cobalt aluminide (space group #221) (in compression along [111], other stresses relaxed) was studied in DFT (PBEsol), where its true compressive stress (at 12% compressive strain) equals 75.7 GPa, its true compressive stress (at 14% compressive strain) equals 96.6 GPa and its true compressive stress (at 16% compressive strain) equals 120.5 GPa.